Computed values

crystal, system, theory, remark, result
amorphous oxide of In and Zn in the atomic ratio 1:3, O atom (of those within 4 Å) whose 1s level changes most at an O vacancy holding one H (charge -1; with two electrons trapped on metals), LAK on r2SCAN geometries, such values missed their lab check; a learned potential made the glass; most sites may ionize in a larger cell; some sites aren't minima in HSE06; some sites include a lasting rearrangement of the glass; most sites are probably less stable than at charge +1, "absolute value of C_Q(¹⁷O), averaged over 27 sites 3.25 MHz; minimum magnitude of the ¹⁷O quadrupolar coupling constant C_Q over 27 sites 1.19 MHz; largest absolute ¹⁷O NQCC (C_Q) of 27 oxygen sites 5.60 MHz; standard deviation (1σ) of the magnitude of the ¹⁷O quadrupolar coupling constant C_Q over 27 sites 1.24 MHz; ¹⁷O C_Q magnitude (mean of the 3 sites with 2 In and 2 Zn neighbors) 1.81 MHz; ¹⁷O C_Q magnitude (mean of the 6 sites with 1 In and 2 Zn neighbors) 4.70 MHz"
amorphous oxide of Ga and Zn in the atomic ratio 1:2, O atom (of those within 4 Å) whose 1s level changes most at an O vacancy (charge 0), HSE06 on r2SCAN geometries, such values missed their lab check; a learned potential made the glass; some sites include a lasting rearrangement of the glass, "absolute value of C_Q(¹⁷O), averaged over 28 sites 3.72 MHz; minimum magnitude of the ¹⁷O quadrupolar coupling constant C_Q over 28 sites 1.34 MHz; largest absolute ¹⁷O NQCC (C_Q) of 28 oxygen sites 6.13 MHz; standard deviation (1σ) of the magnitude of the ¹⁷O quadrupolar coupling constant C_Q over 28 sites 1.28 MHz; ¹⁷O C_Q magnitude (mean of the 6 sites with 2 Ga and 1 Zn neighbors) 4.88 MHz; ¹⁷O C_Q magnitude (mean of the 5 sites with 1 Ga and 2 Zn neighbors) 4.58 MHz"
amorphous In-Ga-Zn-O (In:Ga:Zn = 3:1:1), hydroxyl's O at interstitial H (charge -1; with two electrons trapped on metals), LAK on r2SCAN geometries, such values missed their lab check; a learned potential made the glass; most sites may ionize in a larger cell; some sites aren't minima in HSE06; most sites include a lasting rearrangement of the glass; most sites are probably less stable than at charge +1, ¹⁷O C_Q magnitude (mean of the 4 sites with 1 In and 2 Zn neighbors) 4.55 MHz
amorphous Ga-Zn oxide (Ga:Zn = 5:1), O atom (of those within 4 Å) whose 1s level changes most at an O vacancy holding one H (charge -1; with two electrons trapped on metals), HSE06 on r2SCAN geometries, such values missed their lab check; a learned potential made the glass; some sites include a lasting rearrangement of the glass, site-averaged ¹⁷O quadrupolar coupling magnitude abs(C_Q) over 15 sites bonded to 3 Ga 5.24 MHz